Computed values

Compound & Symmetry & System & Functional & Remark & Result \\
\hline
adsorbate-free Rh (111) facet & - & Cl atom (bonded to 3 Rh of the surface; one of 2 alike) of reacted SOCl2 (split into OS (on Rh) and 2 × Cl (on Rh)), adsorbate coverage of 1.01 per nm² & r2SCAN ΔSCF on r2SCAN+rVV10 geometries & not checked against measurements; other products may be lower & core-level Cl 2p3/2 binding-energy shift (relative to Cl bonded to S in gaseous SOCl2, after adding the adsorbate-free surface's work function) -2.74 eV; initial-state part of the Cl 2p3/2 shift (relative to Cl bonded to S in gaseous SOCl2, after adding the adsorbate-free surface's work function) 0.38 eV; final-state (screening) part of the Cl 2p3/2 shift (relative to Cl bonded to S in gaseous SOCl2, after adding the adsorbate-free surface's work function) -3.12 eV \\
interstitial H in amorphous InGaZnO4 of low density (5.53 g/cm³) & - & 168-atom sample no. 4, Fermi level at the conduction band minimum, against ½H2 & HISS & a learned potential made the glass; not checked against measurements; corrected for the glass's own relaxation & formation energy at the most stable site (charge +1) -0.58 eV \\
W(110) (clean surface) & - & ordered monolayer of the amine C8H19N (R-NH2 → RNH2*, R = octyl), Γ = 4.04 molecules nm⁻², 2/cell & rev-vdW-DF2 & this kind of calculation missed its lab check & monolayer thickness (from the uncoated surface's top atom to the molecules', not counting H) 9.2 Å \\
amorphous fluorinated silicon oxide (SiOF) with 7 at.% fluorine (simulation cell Si$_{36}$F$_{8}$O$_{68}$) & - & one HF molecule, site of lowest insertion energy in one supercell, nearest atom of the unperturbed glass 2.76 Å from its center, tightest contact H–O 1.72 Å, thermal motion neglected & r2SCAN+rVV10 & the glass is a bond-switching model & harmonic wavenumber of the guest with the glass held still (highest mode) 3580 cm-1; harmonic wavenumber of the guest with the glass held still (2nd highest mode) 680 cm-1; harmonic wavenumber of the guest with the glass held still (3rd highest mode) 620 cm-1; harmonic wavenumber of the guest with the glass held still (4th highest mode) 180 cm-1; harmonic wavenumber of the guest with the glass held still (5th highest mode) 110 cm-1; harmonic wavenumber of the guest with the glass held still (6th highest mode) 90 cm-1 \\
amorphous phase of In-Ga-Zn-O with 1:2:1 cation stoichiometry & - & O atom (bonded to 1 In, 1 Ga and 2 Zn; 3.14 Å from the defect) at interstitial H (charge -1; as H on metal; nearest metals Zn at 1.7 Å, Ga at 1.9 Å, Zn at 2.6 Å, Ga at 2.9 Å and In at 3.0 Å) & HSE06 on r2SCAN geometries & such values missed their lab check; a learned potential made the glass; usually not the lowest form at this charge; includes a lasting rearrangement of the glass & quadrupole coupling C_Q of ¹⁷O 2.16 MHz \\
the gas-phase dissociative electron attachment e⁻ + WF2(NH2) → WF(NH2)⁻ + F & - & - & B2GP-PLYP-D3(BJ)//ωB97X-D3(BJ) & not checked against measurements; a ground state's spin is unsure & thermochemical threshold energy at 0 K 4.97 eV \\
hydroxylated α-cristobalite SiO$_{2}$(101) with 4.9 single silanols per nm² & - & reaction Hf-O-H* + GaMe3 → Hf-O-GaMe2* + CH4 (next cycle's ligand exchange; following O-H* + HfCl4 → O-HfCl3* + HCl and then O-HfCl3* + H2O → O-HfCl2(OH)* + HCl and then O-HfCl2(OH)* + H2O → O-HfCl(OH)2* + HCl and then O-HfCl(OH)2* + H2O → O-Hf(OH)3* + HCl; the grafted Hf is bonded to one O and one OH of the surface), surface supercell of 1.63 nm² & r2SCAN+rVV10 & - & H-C distance at the transition state (a bond that the reaction forms) 1.45 Å; Ga-O distance at the transition state (a bond that the reaction forms) 2.08 Å; O-H distance at the transition state (a bond that the reaction breaks) 1.20 Å; Ga-C distance at the transition state (a bond that the reaction breaks) 2.18 Å; lower bound on the transition state's imaginary frequency 1213 cm-1 \\
hexagonal La2O3 & P-3m1 & interstitial Li & HSE06 & a lower state may be missing; a less sure level; may be too shallow; r2SCAN misplaces the host's 4f levels; the carriers may be the host's own; the host's gap may be too narrow; this method missed its lab check & transition level above valence band (+1/0) 4.81 eV; transition level below conduction band (+1/0) 0.47 eV \\
Bi adatom on a free-standing 1T-SnS$_{2}$ monolayer containing a single top-layer S vacancy & - & - & RPBE on r2SCAN+rVV10 geometries & the same calculation in r2SCAN+rVV10 missed its lab check & binding energy (at its deepest site, against the free atom, positive if bound) 1.37 eV; energy relative to an adatom on the pristine sheet (at its deepest site) -0.93 eV \\
β-Ga2O3 (C2/m) with Sn on 8.33% of the Ga sites (3.2×10²¹ cm⁻³) & - & periodic array of neutral dopants, site beside 6 O, at the undoped r2SCAN lattice, site symmetry m, no spin-orbit coupling & TASK on r2SCAN geometries & not checked against measurements & number of free electrons per dopant 1 \\
dissociation of Al(Me-amd)(C$_{2}$H$_{5}$)* into Al(Me-amd)* and C$_{2}$H$_{5}$* on Al/Ni-terminated NiAl(110) & - & Me-amd: N,N'-dimethylacetamidinate & optB88-vdW//rev-vdW-DF2 & this method puts whole depositions too far uphill & reaction energy (each species adsorbed separately) 0.67 eV \\
e + SiClBr$_{2}$ → Br + SiClBr+ + 2e (dissociative ionization, gas phase) & - & - & ωB97M-V//ωB97X-D3(BJ) & not checked against measurements & thermochemical threshold energy at 0 K 11.41 eV \\
adsorbate-free Al (111) facet & - & C atom (in C2H5Zn; bonded to 3 H and C) of reacted ZnEt2 (split into C2H5Zn (on Al) and C2H5 (on Al)), adsorbate coverage of 0.91 per nm² & r2SCAN ΔSCF on r2SCAN+rVV10 geometries & its lab check passed, but had no case like this; other products may be lower; a charge-transfer final state, so the main line may lie higher & core-level C 1s binding energy (from the Fermi level, calibrated to one measured line) 284.54 eV \\
gas-phase dissociation CCl3Br⁺ (in loosely held pieces) → CCl3 + Br⁺ & - & - & ωB97M-V//ωB97X-D3(BJ) & not checked against measurements & dissociation energy at 0 K 3.93 eV \\
TaC & Fm-3m & dissolved W, rich limits set by the pure elements or spontaneous vacancies, ignoring other compounds & r²SCAN & this method missed its lab check & equilibrium activation energy of diffusion by Ta vacancies, from its most stable site (Ta-rich) 7.45 eV; equilibrium activation energy of diffusion by Ta vacancies, from its most stable site (C-rich) 6.82 eV \\
Cu & Fm$\bar{3}$m, No. 225 & free-standing 0.62 nm thick (111) film, 3 atomic planes, ordered array of 9 Cl adatoms per nm² on the upper surface & PBEsol on rescaled r2SCAN geometries & not checked against measurements; the adsorbed atoms are so close that they probably repel and overlap & adsorption energy per Cl atom (against ½ Cl2, negative if bound, without zero-point energy) -0.96 eV \\
Co(0001) (clean surface) & - & ordered monolayer of the phosphonic acid C4H11O3P (R-PO(OH)2 → RPO3* + H2, R = butyl) & r2SCAN+rVV10 on rev-vdW-DF2 geometries & not checked against measurements; a small difference, which magnifies errors & reaction energy per added molecule (on going from 3.17 to 3.81 per nm², negative if favourable) 1.7 eV; reaction energy per added molecule (on going from 3.81 to 4.76 per nm², negative if favourable) -5.9 eV \\
slab model of the orthorhombic Pca21 ZrO$_{2}$ (111) surface (free-standing, 5 cation layers) & - & polar axis: c, adsorbed H$_{2}$O: 1 per face, cell area: 46 Å² & r2SCAN+rVV10 & not checked against measurements; it may have no barrier to the lower form; sensitive to the arrangement of H; only metastable & vacuum level at the polarization's positive face minus that at its negative face -1.55 eV; change in ionisation energy from the bare film (from the bulk band edge, mean of both faces) -0.21 eV \\
gas-phase reaction Co(EtCp)2 + H2O → Co(EtCp)(OH) + EtCpH & - & - & PBE0-D3(BJ) & not checked against measurements; a ground state's spin is unsure & reaction enthalpy at 298 K 96.4 kJ/mol; reaction entropy at 298 K and 1 bar 76 J/(mol K) \\
reaction Al(C2H5)(Cp)* → Al(C2H5)* + (Cp)* on Al-terminated γ-TiAl(110) & - & - & rev-vdW-DF2 & this method missed its lab check; no saddle was found on the path & energy of the proposed path's top above the adsorbed reactant 0.12 eV \\
aminated monoclinic HfO2(001), with 3.8 bridging NH2 and 3.8 bridging OH per nm², after replacing 1.9 NH2 per nm² by Br & - & 1.05 nm² cell & r2SCAN+rVV10 & a rebuilt layer, which a real surface needn't reach; from a provisional projection; the starting surface has a lower form & mean ICOHP of the intact back bonds to O before the modification (surface Hf bonded to 1 Br of the added atoms) -5.11 eV; mean ICOHP of the intact back bonds to O after the modification (surface Hf bonded to 1 Br of the added atoms) -4.92 eV \\
bare (110) face of molybdenum & - & reaction [C5H7O2]* + Hf(NMe2)4 → NMe2* + [C5H7O2]Hf(NMe2)3* (Hf(NMe2)4 = tetrakis(dimethylamido)hafnium) at a full inhibitor layer of acetylacetone (enol) (bound by Hacac → C5H7O2* + ½ H2; 3.3 per nm²), supercell area of 1.54 nm² & r2SCAN+rVV10 & an unconfirmed saddle & reacting Hf-O distance at the transition state 2.11 Å; reacting Hf-N distance at the transition state 2.92 Å; reacting N-Mo distance at the transition state 2.26 Å; reacting O-Mo distance at the transition state 4.23 Å \\
clean α-Al$_{2}$O$_{3}$(0001) slab & - & O atom (in C5HF6O2; bonded to C, and to Al of the surface; one of 2 alike) of reacted hexafluoroacetylacetone (enol) (split into C5HF6O2 (on Al) and H (on O)), adsorbate coverage of 0.73 per nm² & HSE06 ΔSCF on r2SCAN+rVV10 geometries & not checked against measurements; other products may be lower; less sure, as electrons probably drifted into a level that the hole pulls down & core-level O 1s binding-energy shift (relative to O bonded to C in gaseous Hhfac) -0.46 eV \\
gas-phase reaction WCl4 → WCl3 + Cl & - & - & ωB97M(2)//PBE0-D3(BJ) & - & bond dissociation enthalpy at 298 K 368.0 kJ/mol \\
a 4-layer stack of MoSe2 in AbA BcB CbC AcA stacking & - & sites lettered from the bottom, anions in capitals & rev-vdW-DF2 & not checked against measurements & spacing between the facing atomic planes of layers 1 and 2 (from the bottom) 3.154 Å; spacing between the facing atomic planes of layers 2 and 3 (from the bottom) 3.163 Å; spacing between the facing atomic planes of layers 3 and 4 (from the bottom) 3.154 Å \\
gaseous AlCl2(dmp)⁺ & - & doublet, cation of: dichloro(3-dimethylaminopropyl)aluminium & ωB97X-D3(BJ) & - & zero-point energy 4.696 eV \\
gas-phase electron-impact dissociative ionization e + Pt(CO)$_{2}$(NH$_{3}$) → Pt(CO)$_{2}$⁺ + NH$_{3}$ + 2e & - & - & PBE0-D3(BJ)//ωB97X-D3(BJ) & not checked against measurements & thermochemical threshold energy at 0 K 9.52 eV \\
C1 W2 & P$\bar{3}$1m, No. 162 & ruthenium dopant on a tungsten site (Ru$_{W}$), chemical-potential range limited by precipitation of the pure elements or by vacancies forming spontaneously, without other compounds as competing phases & r²SCAN & not checked against measurements & solution energy (W-rich, Ru from bulk Ru) 0.56 eV; solution energy (C-rich, Ru from bulk Ru) 0.52 eV \\
Pd adsorbed on free-standing single-layer 2H-MoTe$_{2}$ & - & - & HSE06 & not checked against measurements & binding energy of the free neutral atom to the sheet (positive if bound) 1.94 eV \\
adsorbate-free Ru (0001) facet & - & Ti atom (in C6H18N3Ti; bonded to 3 N, and to 3 Ru of the surface) of the adsorbed product of the step Ti(NMe2)4 → Ti(NMe2)3* + NMe2*, adsorbate coverage of 0.99 per nm² & PBEsol ΔSCF on r2SCAN+rVV10 geometries & its lab check passed, but had no case like this; its calibration, in a metal, may not carry over; the product may have lower forms; less sure for a transition metal in a compound & core-level Ti 2p3/2 binding energy (from the Fermi level, calibrated to one measured line) 454.49 eV \\
gaseous VI & - & name: vanadium monoiodide & ωB97M-V//ωB97X-D3(BJ) & - & ground-state spin multiplicity 5 \\
Al1 Os1 & Pm$\bar{3}$m, No. 221 & chlorine dopant on an osmium site (Cl$_{Os}$) & RPBE + defect scattering theory & not checked against measurements; spin-orbit coupling would change it & residual resistivity in the dilute limit 11.8 μΩ cm per at.% \\